Computed values

Q: What does r2SCAN+rVV10 give for a rutile TiO2 supercell (8 formula units) containing 1 oxygen vacancy and 1 Mg substituting for Ti (lowest arrangement found, (101) film clamped to the lattice of SnO2, space group P1, the ideal rutile cell's axes) (remark: not checked against measurements; for one orientation of the dopants; the film keeps a shear from its dopants' order)?
A: The unit-cell edge length a is 4.721 Å, the unit cell parameter b is 4.748 Å and the c-axis lattice constant is 2.964 Å.

Q: What does hybrid DFT (HSE06) give for the O–La complex (O(i)–La(Al)) in corundum (aluminium oxide) (charge +1, spin 1/2, about C1 symmetry, nucleus: O with 1 O at 1.32 Å, 2 Al at 1.89 to 2.09 Å and 1 La at 2.61 Å, 1.32 Å from the atom with the most spin)?
A: The p-orbital spin population in the atom's PAW sphere is 0.255 electrons.

Q: What does r2SCAN+rVV10//rev-vdW-DF2 give for the reaction Rh(cod)(Cp)* → Rh(Cp)* + cod* on Rh(111) precovered with 7.6 O per nm² (1.57 nm² cell, cod: 1,5-cyclooctadiene) (remark: the same calculation in rev-vdW-DF2 missed its lab check on clean surfaces' barriers; the layer rearranges into a higher form than its reference, and a lower one may exist; the layer has a lower arrangement that the search missed; the saddle has no imaginary mode on a rigid slab; the energy of spin polarization is rev-vdW-DF2's; the search may have missed a lower arrangement of the layer; DFT didn't follow the whole path; the slab's lower magnetic state isn't used)?
A: The forward activation barrier from the adsorbed reactant is 1.97 eV.

Q: What does DFT (r2SCAN) give for an O vacancy (charge 0) in indium zinc oxide (amorphous, 1 In per 1 Zn) (remark: not checked against measurements; a learned potential made the glass; with the core hole its sign may differ; some sites may ionize in a larger cell; some sites aren't minima in HSE06; some sites include a lasting rearrangement of the glass)?
A: The ΔBE(O 1s) (initial state, with defect minus without for the same atoms, mean over O at r ≤ 4 Å from the defect, 25-site average) is 0.03 eV, the initial-state O 1s binding energy shift (averaged over O atoms within 4 Å of the defect, relative to the same atoms in the defect-free structure, minimum of 25 sites) is -0.14 eV, the defect-induced change in the average initial-state 1s binding energy of the same oxygen atoms within 4 Å of the defect (maximum across 25 sites) is 0.18 eV and the scatter (1σ) of the initial-state O 1s binding-energy shift among 25 sites, each averaged over the O within 4 Å of the defect, relative to the same atoms without it is 0.07 eV.

Task: estimate the RPBE//rev-vdW-DF2 result for cyclo[C(CH3)(SiI3)CHCHCHCH]* → cyclo[C(CH3)(SiI2)CHCHCHCH]* + I* on the Si-terminated HfSi(210) surface (b < c < a setting) (remark: the barrier may be too low, as DFT didn't follow the whole path; it probably has a faster way to split; the top lies below the separated reactants or products).
Answer: apparent activation barrier, referenced to the gas-phase reactant -0.12 eV

Q: What does DD-PBE0 on HSE06 geometries give for the Cu–Y complex (Cu(i)–Y(Hf)) in monoclinic hafnium dioxide (charge +1, spin 1/2, about C1 symmetry)?
A: The total spin population on the Cu atoms is 0.62 electrons, the total spin population on the Hf atoms is -0.01 electrons, the total spin population on the O atoms is 0.39 electrons and the total spin population on the Y atoms is 0.00 electrons.

Q: What does PBEsol ΔSCF on r2SCAN+rVV10 geometries give for a surface Si atom (bonded to 2 Si, and to 2 O of the adsorbate; 0.4 Å above the adsorbate-free surface's top heavy atom) beside reacted acetylacetone (enol) (split into C5H7O2 (on Si) and H (on Si)) on clean Si(111) 2×2, adatom/rest-atom reconstructed (coverage 0.65 per nm²) (remark: the real surface's full reconstruction is left out; other products may be lower)?
A: The BE(Si 2p3/2) relative to E_vac of the surface prior to adsorption (single-line experimental calibration) is 106.09 eV and the ΔBE(Si 2p3/2) vs. the substrate peak is 1.87 eV.

Q: What does r2SCAN+rVV10 give for the reaction O-Pd(acac)* + H2 → O-PdH* + Hacac (co-reactant's ligand exchange; following O-H* + Pd(acac)2 → O-Pd(acac)* + Hacac; the grafted Pd is bonded to one O and one OH of the surface) on α-cristobalite SiO2(101) surface with 4.9 single silanol groups/nm² (1.63 nm² cell)?
A: The length of the newly formed Pd–H bond in the product is 1.50 Å.

Task: estimate the HSE06 on r2SCAN geometries result for an In atom (bonded to 5 O; to 6 O without the defect; 2.50 Å from the defect) at an O vacancy (charge +2; the missing O was bonded to 1 In and 3 Zn; nearest metals Zn at 2.1 Å, Zn at 2.1 Å, In at 2.5 Å, Zn at 2.8 Å and In at 3.3 Å) in indium zinc oxide (amorphous, 1 In per 3 Zn) (remark: such values missed their lab check, which had only other elements; a learned potential made the glass; the sign means little, as η is near 1).
Answer: ¹¹⁵In quadrupolar coupling constant C_Q -274 MHz

Task: estimate the HSE06 on r2SCAN geometries result for an O atom (bonded to 1 In and 3 Ga; to 3 Ga without the defect; 3.50 Å from the defect) at an O vacancy (charge 0; the missing O was bonded to 2 In and 1 Ga; nearest metals Ga at 1.6 Å, In at 1.7 Å, In at 2.7 Å, In at 2.9 Å and Ga at 3.4 Å) in indium gallium oxide (amorphous, 1 In per 2 Ga) (remark: such values missed their lab check; a learned potential made the glass).
Answer: NQCC C_Q for ¹⁷O 3.24 MHz

Task: estimate the RPBE ΔSCF on r2SCAN+rVV10 geometries result for a surface Pt atom (bonded to 9 Pt, and to C of the adsorbate; 1.1 Å below the adsorbate-free surface's top heavy atom) beside the adsorbed product of the step Ru(dmbd)(CO)3 → Ru(dmbd)(CO)2* + CO* (dmbd = 2,3-dimethylbutadiene) on Pt(111) with a quarter monolayer of O adsorbed at fcc hollows in a (2×2) pattern (coverage 0.94 per nm²) (remark: its lab check passed, but had no case like this; the program warned about the relaxation's electronic state; the product may have lower forms).
Answer: binding energy of the Pt 4f7/2 photoemission line (zero at the Fermi level, calibrated using one measured line) 72.22 eV and ΔBE(Pt 4f7/2) vs. the substrate peak 1.16 eV

Task: estimate the hybrid DFT (HSE06) result for a C vacancy near the interface of SiO2 on 4H-SiC(1-100) (2.0 Å into the 4H-SiC from interface 1, at a site bonded to 4 Si) (remark: one site in one model; a metastable level; this method missed its lab check).
Answer: E(0/-1) − E_V in terms of the 4H-SiC valence band edge 2.90 eV, E_CBM − ε(0/-1) in 4H-SiC 0.24 eV, defect level (0/-1) above E_V of a-SiO2 5.05 eV, (0/-1) charge transition level below the CBM of amorphous SiO2 2.43 eV, E(-1/-2) − E_V in terms of the 4H-SiC valence band edge 2.88 eV and E_CBM − ε(-1/-2) in 4H-SiC 0.25 eV

Task: estimate the r2SCAN+rVV10 result for the reaction OH* + H2S → SH* + H2O (surface group's replacement) on amorphous InGaZnO4 with 6.9 OH per nm² (1.16 nm² cell) (remark: not checked against measurements; one patch of a glass that a learned potential made; other bonds change too).
Answer: E_rxn (non-interacting reactants to non-interacting products) -0.07 eV, reaction energy ΔE_r before product desorption, referenced to the separated reactants -1.16 eV and desorption energy of the gas-phase product 1.09 eV

Q: What does r2SCAN on r2SCAN+rVV10 geometries give for the reaction Si-N + HBr → Si-Br + H-N of one molecule with one Si-N bond in silicon-rich amorphous SiN:H containing 13 at.% hydrogen (modeled as Si52N56H16) (at one 1.75 Å bond picked as typical, with the attacked Si bonded to 1 H and 3 N, and the leaving N to 3 Si at angles of 108° and 133° to the bond) (remark: barely checked against measurements; the glass is a bond-switching model; probably about 0.2 eV too low, to judge by coupled cluster on molecules; the highest of 2 saddles)?
A: The reaction barrier measured from the free molecule and the empty glass is 2.69 eV and the activation energy relative to the molecule's lowest-energy state next to the bond is 0.52 eV.

Q: What does DFT (r2SCAN) give for antipolar orthorhombic (Pbca) ZrO2 co-doped with 3.12 cat.% Sr and 6.25 cat.% Nb (stress-free, one quasi-random Zr29Nb2SrO64 cell) (remark: not checked against measurements)?
A: The energy relative to the polar orthorhombic Pca2_1 phase is -10.3 meV per formula unit.

Q: What does HSE06 on r2SCAN geometries give for heavily Be-doped InAlP2 (P-4m2) with 6.25% substitution on the In sublattice (6.8×10²⁰ cm⁻³) (ordered alloy, periodic array of neutral dopants, at the undoped r2SCAN lattice, no spin-orbit coupling) (remark: not checked against measurements)?
A: The E_V − E_F is 0.220 eV and the E_C − E_F is 2.469 eV.

Q: What does RPBE ΔSCF on r2SCAN+rVV10 geometries give for a C atom (bonded to H and 2 C, and to Mo of the surface; C-C 1.43 to 1.45 Å, C-surface Mo 2.20 Å; one of 2 alike) of intact adsorbed SiPh(OMe)3 on uncovered (110) face of molybdenum (coverage 0.65 per nm²) (remark: not checked against measurements)?
A: The core-level C 1s binding-energy shift (relative to C bonded to H and 2 C in gaseous SiPh(OMe)3, C-C 1.39 Å, the lower in binding energy of 2 such, after adding the adsorbate-free surface's work function) is -1.61 eV.

Task: estimate the optB88-vdW on rev-vdW-DF2 geometries result for an ordered monolayer of the alcohol C8H18O (R-OH → RO* + H*, R = octyl, H* on a surface anion) on clean (110) facet of RuO2 (remark: this kind of calculation missed its lab check; r2SCAN+rVV10's magnetism here may be an artefact; at one density or more, protons moved, so the layer isn't quite the equation's product; at one density or more, without spin, though the layer may be magnetic).
Answer: most favourable monolayer density in terms of energy per molecule (of 2.55, 3.4 and 5.1) 2.55 molecules/nm²

Task: estimate the RPBE//rev-vdW-DF2 result for the formation of SiH3* and Cl* from SiH3Cl* on the Ni/Si-terminated NiSi(111) slab with PF3 preadsorbed at a surface density of 2.6 nm⁻² (1.16 nm² cell) (remark: an adsorbed state may be short-lived; the reactant is unbound in this method, so this means little).
Answer: forward activation barrier from the adsorbed reactant 0.77 eV

Task: estimate the rev-vdW-DF2 result for the reaction O2* → 2 O* on Ru(0001) precovered with 5.9 CH3 per nm² (1.02 nm² cell) (remark: this method missed its lab check on clean surfaces' barriers; any barrier to entering the layer is left out).
Answer: apparent activation barrier, referenced to the gas-phase reactant -2.28 eV

Task: estimate the PBEsol ΔSCF on r2SCAN+rVV10 geometries result for a surface Cu atom (bonded to O, and to O of the adsorbate; 0.6 Å below the adsorbate-free surface's top heavy atom) beside intact adsorbed acetylacetone (enol) on bare (111) face of Cu2O (coverage 0.81 per nm²) (remark: its lab check passed, but had no case like this; another termination may be more stable; the surface is metastable, as it has a lower form; includes a rearrangement of the slab; its calibration, in a metal, may not carry over; less sure for a transition metal in a compound).
Answer: BE(Cu 2p3/2) relative to E_vac of the surface prior to adsorption (single-line experimental calibration) 937.67 eV

Task: estimate the PBEsol on HSE06 geometries result for Al on La's site next to a vacancy of O in hexagonal La2O3 (P-3m1) (charge -2, spin 1, on the O site with 4 La at a mean 2.39 Å, about C1 symmetry, nucleus: La with 6 O at 2.35 to 2.84 Å, 3.83 Å from the atom with the most spin) (remark: hardly checked against measurements for such a metal; the ground state is unsure; probably depends on the cell's size; the orbital term is left out, and may be large; the isotropic part lacks core polarization).
Answer: isotropic HFCC for lanthanum-139 58.9 MHz and lanthanum-139 axial hyperfine parameter b (with A∥ = a + 2b) 3.07 MHz

Task: estimate the RPBE result for cubic beryllium telluride (F-43m, cubic) (in shear on (111) along [1-10], other stresses relaxed).
Answer: Cauchy shear stress τ under 1.4% shear deformation 0.47 GPa, Cauchy shear stress τ under 3.5% shear deformation 1.17 GPa, Cauchy shear stress τ under 7% shear deformation 2.30 GPa, Cauchy shear stress τ under 10.5% shear deformation 3.35 GPa, Cauchy shear stress τ under 14% shear deformation 4.29 GPa and Cauchy shear stress τ under 17.5% shear deformation 5.10 GPa

Task: estimate the r2SCAN+rVV10 result for scandium and molybdenum co-doped HfO2, monoclinic P21/c polymorph, 12.5% and 6.25% of cation sites respectively (stress-free, one quasi-random Hf26Sc4Mo2O64 cell).
Answer: one third of the trace of the static dielectric tensor at fixed strain 18.9, smallest principal component of the clamped static dielectric tensor 15.2, second-largest principal static permittivity at constant strain 19.7 and highest principal static k value at fixed strain 21.9